We ran r²SCAN + transition-state theory on oxygen vacancy (V_O) in amorphous indium gallium zinc oxide with In:Ga:Zn = 2:3:1 (174-atom sample no. 7) (remark: a learned potential made the glass; not checked against measurements; a lower path may be missing) and found that its activation energy of the defect's diffusivity (charge +2, 100 to 400 °C) is 1.46 eV and its log10 of the diffusivity's Arrhenius prefactor in cm²/s (charge +2, 100 to 400 °C) is -1.2. When an O atom (bonded to 1 Ga and 3 Zn; 2.76 Å from the defect) at interstitial H (charge -1; as H on metal; nearest metals Zn at 1.7 Å, Zn at 1.8 Å, Zn at 2.4 Å, Zn at 2.6 Å and Zn at 2.6 Å) in a-In–Ga–Zn–O with cation ratio In:Ga:Zn = 1:1:4 is calculated with DFT-r2SCAN (remark: such values missed their lab check; a learned potential made the glass; usually not the lowest form at this charge), the quadrupole coupling C_Q of ¹⁷O is 2.41 MHz and the field-gradient asymmetry η is 0.45. When a freestanding HfO2 membrane with (001) faces and 6 cation layers, derived from the monoclinic P21/c polymorph (2×1 cell, bare, doped with 2 Y for Hf and 1 O vacancy per 53 Å² cell, dopants in the outermost cation layer) is calculated with PBEsol on r²SCAN+rVV10 geometries (remark: the same calculation in r2SCAN+rVV10 missed its lab check; the doped film is only metastable with the dopants in the middle), the segregation energy from the film's middle (negative if favorable) is -1.060 eV per Y. When a Ga atom (bonded to 5 O; 3.89 Å from the defect) at an O vacancy (charge 0; the missing O was bonded to 3 Ga; nearest metals Ga at 1.2 Å, Ga at 1.9 Å, Ga at 2.5 Å, Ga at 3.3 Å and Ga at 3.4 Å) in amorphous form of Ga2O3 is calculated with HSE06 on r²SCAN geometries (remark: such values missed their lab check; a learned potential made the glass; includes a lasting rearrangement of the glass), the quadrupole coupling C_Q of ⁷¹Ga is -9.6 MHz. When a C atom (in C5H9O2; bonded to 3 H and C; one of 3 alike) of reacted tBuCOOH (split into C5H9O2 (on Hf) and H (on O)) on a-HfO2 with OH coverage of 6.7 nm⁻² (coverage 0.84 per nm²) is calculated with r²SCAN on r²SCAN+rVV10 geometries (remark: one small patch, and a learned potential made the glass; other products may be lower), the Bader charge of C (ground state) is 0.00 e, the Bader charge of C (with the core hole, counting its charge) is -1.06 e and the adsorbate's gain of Bader electrons with the core hole (which overstates the charge transfer) is 0.08. We ran r²SCAN-D4//ωB97X-D3(BJ) on the gas-phase dissociative electron attachment e⁻ + SiMe2(OSiMe3)2 → SiMe2(OSiMe3)⁻ + OSiMe3 (parent molecule: octamethyltrisiloxane) (remark: not checked against measurements) and found that its thermochemical threshold energy at 0 K is 4.86 eV. When a Cu-vacancy complex (CuAl–VAl) in aluminium (No. 225) (in the lowest form on its migration path) is calculated with DFT-r2SCAN (remark: a rival form or path lies close; the same calculation in PBEsol missed its lab check), the relaxation volume is -9.9 Å³. When SrPtSb (P-6m2) is calculated with PBEsol + Boltzmann transport with electron-phonon scattering (remark: the same calculation in r2SCAN missed its lab check on Hall coefficients for a constant mean free path; without dispersion, so weakly bound layers or chains may lie too far apart; so anisotropic that a polycrystal's value can lie far from the mean), the ordinary weak-field Hall coefficient at 295 K (negative if electron-like) (field along a) is 2.30 ×10⁻¹⁰ m³/C, the ordinary weak-field Hall coefficient at 295 K (negative if electron-like) (field along c) is 5.78 ×10⁻¹⁰ m³/C, the ordinary weak-field Hall coefficient at 295 K (negative if electron-like) (averaged over directions) is 3.46 ×10⁻¹⁰ m³/C and the phonon-limited Hall mobility at 295 K (from the means over directions) is 13 cm²/(V s). We ran rev-vdW-DF2//r²SCAN+rVV10 on the reaction RuCpEt(CO)2 → C9H9O2Ru* + H* (by C-H scission; RuCpEt(CO)2 = dicarbonyl(cyclopentadienyl)(ethyl)ruthenium) on bare Cu(111) (0.88 nm² cell) (remark: not checked against measurements) and found that its reaction energy (from the separated reactants to the adsorbed products) is -0.14 eV. We ran RPBE//rev-vdW-DF2 on the elementary step CH2CHCC* + * → CHCHCC* + H* on Mo(321) (remark: not checked against measurements) and found that its reaction energy (each species adsorbed separately) is -0.35 eV. When Sc/V co-substituted Pca2₁ ZrO2 (Sc on 6.25% of cation sites, V on 6.25% of cation sites) (stress-free, one quasi-random Zr28Sc2V2O64 cell, single domain, axis 1 the long one and 3 along the polarization as counted from fluorite) is calculated with DFT-PBEsol (remark: not checked against measurements), the elastic constant C44 is 67 GPa, the elastic constant C55 is 54 GPa and the elastic constant C66 is 86 GPa. When a single gas-phase pair of neutral Ag atoms (lowest electronic state found, classical scattering by the repulsive part of the potential, by centre-of-mass energy) is calculated with scalar-relativistic r²SCAN (remark: not checked against measurements), the momentum-transfer cross section (at 100 eV) is 5.25 Å², the momentum-transfer cross section (at 300 eV) is 3.37 Å², the momentum-transfer cross section (at 1000 eV) is 1.88 Å² and the momentum-transfer cross section (at 3000 eV) is 1.04 Å². When *CH3NH → *CH2NH + *H on Al3Ta(110) (Al-terminated) is calculated with RPBE//rev-vdW-DF2 (remark: not checked against measurements), the reaction energy (each species adsorbed separately) is 1.45 eV. We ran transition-state theory on RPBE//r²SCAN+rVV10 on the etch step (*Si)SiH2(OH) + HF(g) → *SiH + SiH2F(OH)(g) (HF breaking the last Si-Si back bond) on Si(111) with one H on each top Si atom (1.15 nm² cell) (remark: r2SCAN+rVV10 missed its lab check on barriers) and found that its log10 of the rate of crossing the barrier in s⁻¹ (from the gas at 1 Torr, per free site, 25 °C) is -20.5, its log10 of the rate of crossing the barrier in s⁻¹ (from the gas at 1 Torr, per free site, 250 °C) is -10.7, its log10 of the rate of crossing the barrier in s⁻¹ (from the gas at 1 Torr, per free site, 600 °C) is -5.3 and its log10 of the rate constant of crossing the barrier in s⁻¹ (from the adsorbed state, 25 °C) is -13.4. When the gas-phase dissociative electron attachment e⁻ + TaH2F3 → TaH2F2⁻ + F is calculated with B2GP-PLYP-D3(BJ)//ωB97X-D3(BJ) (remark: not checked against measurements; a ground state's spin is unsure), the thermochemical threshold energy at 0 K is 5.11 eV. We ran DFT-HSE06 on a P-for-O substitution (PO) in magnesium monoxide (No. 225) (net spin 0 μB at charge +3 and 1 μB at charge +2) (remark: it has rearranged away from the named sites; a lower electronic state was found; one charge is never the lowest (negative U); the carrier changes its orbital on the way; one vibration describes it poorly; such barriers missed their lab check, and real ones can be far lower) and found that its Marcus capture barrier (electron capture at charge +3) is 0.11 eV, its classical capture barrier from the configuration-coordinate curves (hole capture at charge +2) is 0.10 eV and its Marcus capture barrier (hole capture at charge +2) is 0.02 eV. We ran ωB97X-D3(BJ) on gaseous Ir(Me-amd)2⁻ (singlet, anion of: bis(N,N'-dimethylacetamidinato)iridium) (remark: more diffuse functions might bind the anion more) and found that its Hirshfeld charge on the Ir atom is -0.15 e and its Hirshfeld charge on each N,N'-dimethylacetamidinato ligand is -0.43 e. When the reaction O-H* + Si2Cl6 → O-Si(SiCl3)Cl2* + HCl (first ligand exchange; SiCl3 = trichlorosilyl) on a-InGaZnO4 surface, OH coverage 6.9 nm⁻² (1.16 nm² cell) is calculated with ωB97M-V//r²SCAN+rVV10 (remark: r2SCAN+rVV10 missed its lab check on barriers; a barrierless path may exist; a more strongly bound state lies off this path; one patch of a glass that a learned potential made), the activation barrier (from the adsorbed state) is 0.42 eV and the overall barrier (largest rise from any state to a later one, desorption included) is 0.46 eV. When the gas-phase reaction NbH5 + NH3 → NbH4(NH2) + H2 is calculated with CCSD(T)//ωB97M-V (remark: not checked against measurements; the reactants first form a complex; the barrier from the reactants' complex may be much higher), the activation enthalpy at 298 K (one step, from separated reactants) is -49.0 kJ/mol. When a Ga atom (bonded to 4 O; 2.74 Å from the defect) at interstitial H (charge +1; as a hydroxyl; nearest metals In at 2.5 Å, In at 2.7 Å, Ga at 2.7 Å, In at 2.8 Å and In at 2.9 Å) in a-In–Ga–Zn–O with cation ratio In:Ga:Zn = 10:1:1 is calculated with HSE06 on r²SCAN geometries (remark: such values missed their lab check; a learned potential made the glass; includes a lasting rearrangement of the glass), the quadrupole coupling C_Q of ⁷¹Ga is -15.9 MHz. We ran ωB97M-V/SMD//B3LYP-D4 with no outer waters on the neutral complex [Ga(C6H4O2)(OH)(H2O)3] in water (octahedral, singlet, ligand bound by 2 phenolic O; ligand, in any protonation state: catecholate) and found that its intrinsic atomic orbital charge on Ga is 1.29 e, its intrinsic atomic orbital charge on the catecholate ligand is -1.29 e, its mean intrinsic atomic orbital charge per water ligand is 0.19 e, its intrinsic atomic orbital charge on the hydroxide ligand is -0.57 e and its intrinsic atomic orbital charge on the most positive H is 0.437 e. When atomic F adsorbed on bare diamond(100), with symmetric dimers (2×1) (coverage 0.99 per nm²) is calculated with ωB97M-V//r²SCAN+rVV10 (remark: the same calculation in r2SCAN+rVV10 missed its lab check), the adsorption energy (negative if bound) is -4.25 eV and the adsorption energy (against half a free F2 molecule) is -3.43 eV. We ran RPBE-D3(0) on r²SCAN+rVV10 geometries on a lone Ar atom on a single substrate-free layer of pristine 2D h-BN (remark: r2SCAN+rVV10 missed its lab check on the few such cases measured; bonds of the sheet break open; partly strain, at r2SCAN+rVV10's lattice constant) and found that its energy relative to the free gas (at the transition state for passing through) is 12.70 eV and its barrier to pass through the sheet from its physisorption well is 12.78 eV. We ran PBEsol ΔSCF on r²SCAN+rVV10 geometries on a surface Al atom (bonded to 3 N, and to F of the adsorbate; 2.0 Å below the adsorbate-free surface's top heavy atom) beside reacted F2 (split into HF (with H from the slab, with no bond to the surface) and F (on Al)) on AlN(0001), with NH2 on three in four of the top Al atoms and NH3 on the rest (coverage 1.00 per nm²) (remark: its lab check passed, but had no case like this; the slab has an unscreened polarization field; the slab's own field lowers the top's lines by roughly 0.55 eV against the substrate's; its calibration, in a metal, may not carry over; other products may be lower) and found that its core-level Al 2p3/2 binding energy (from the vacuum level of the adsorbate-free surface, calibrated to one measured line) is 77.41 eV. We ran r²SCAN+rVV10//rev-vdW-DF2 on adsorbed (CH3)3CNH on the Mo–Si-terminated t-MoSi2(110) surface (t = tetragonal) (remark: the same calculation in rev-vdW-DF2 missed its lab check) and found that its formation energy (against CH4(g), NH3(g) and H2(g)) is 1.93 eV. We ran transition-state theory on RPBE//r²SCAN+rVV10 on the reaction N2H4(g) → N2H3* + H* (dissociative adsorption; N2H3 goes to the Ga atom and H to the N atom) at two bonded surface atoms (bare Ga and bare N) on clean GaN(10-10) surface (1.32 nm² cell) (remark: r2SCAN+rVV10 missed its lab check on barriers) and found that its log10 of the rate constant of crossing the barrier in s⁻¹ (from the adsorbed state, 700 °C) is 10.4, its log10 of the rate constant of crossing the barrier in s⁻¹ (from the adsorbed state, 900 °C) is 10.8 and its log10 of the rate constant of crossing the barrier in s⁻¹ (from the adsorbed state, 1100 °C) is 11.2. We ran PBE0-D3(BJ)//ωB97X-D3(BJ) on the gas-phase dissociation SnCl4(PH3) → SnCl4 + PH3 (remark: not checked against measurements) and found that its bond dissociation energy at 0 K is 0.16 eV. When ruthenium atom replacing molybdenum next to a missing sulfur atom in a free-standing 2H-MoS2 monolayer is calculated with dielectric-dependent range-separated hybrid r²SCAN (remark: such values missed their lab check), the transition level above valence band (+1/0) is 0.74 eV, the transition level below conduction band (+1/0) is 2.01 eV, the transition level relative to the vacuum level (+1/0) is -5.92 eV, the transition level above valence band (0/-1) is 2.16 eV, the transition level below conduction band (0/-1) is 0.60 eV and the transition level relative to the vacuum level (0/-1) is -4.50 eV. When gaseous Al(nPr)Cl (name: chloro(propyl)aluminium) is calculated with ωB97X-D3(BJ), the Al-C distance (center to ligand) is 1.978 Å, the Al-Cl distance is 2.124 Å and the C-Al-Cl angle is 114 degrees. When the Cl-vacancy pair (ClC–VC) in 4H-carborundum (4H polytype, charge +2, spin 1/2, on the quasi-cubic site of C and the quasi-cubic site of C, about C1 symmetry, nucleus: Si with 4 C at 1.88 to 1.89 Å, 6.25 Å from the atom with the most spin) is calculated with DFT-HSE06 (remark: the isotropic part lacks core polarization), the principal ²⁹Si hyperfine value (smallest in size) is -13.4 MHz, the principal ²⁹Si hyperfine value (middle in size) is -13.5 MHz and the principal ²⁹Si hyperfine value (largest in size) is -20.6 MHz. When the gas-phase formation of BCl(CH3)2 and CH4 from B(CH3)3 and HCl by protonolysis is calculated with PBE0-D3(BJ)//ωB97X-D3(BJ), the reaction enthalpy at 298 K is -97.8 kJ/mol. We ran DFT-PBEsol on C substituting for Si at the coincidence interface of Si-terminated CoSi2(111) with β-Si3N4(0001) (one solute atom per 0.49 nm², matched at 4:1 surface cells, rotated by 0°, Si3N4 strained by -1.2% and -1.2%) (remark: not checked against measurements; an idealized interface, with no sites tried inside the Si3N4) and found that its segregation energy from a substitutional site in bulk CoSi2 (negative if bound) (most stable site) is -0.81 eV.